Q: What does MS-PBEl give for KRbAsOF₅ (Imm2, no. 44)?
A: The mixing energy relative to Rb₂AsOF₅ and K₂AsOF₅ in the I4mm structure is 2.970 meV per atom.